DFT results

a mean-field microkinetic model on rev-vdW-DF2 (worse than guessing on published processes) predicts that thermal ALD of Rh on Rh(111) from Rh(EtCp)(cod), then O2, then H2 (doses: 10 Pa for 2 s then 100 Pa for 10 s then 100 Pa for 10 s, with 5 s purges, cod: 1,5-cyclooctadiene) (remark: this model missed its lab check; the model has no sink for the precursor's carbon, so any that stays limits growth; no growth of Rh; that may be false, as this functional puts deposition too far uphill) has a net Rh gain per ALD cycle at a substrate temperature of 100 °C of 0.00 atoms/nm².